Simulation summary

Q: What does PBE+D3(BJ) give for the (100) LaTeF surface [P4/nmm, #129] (6.4-Å-thick slab)?
A: The electron affinity χ is 3.3 eV.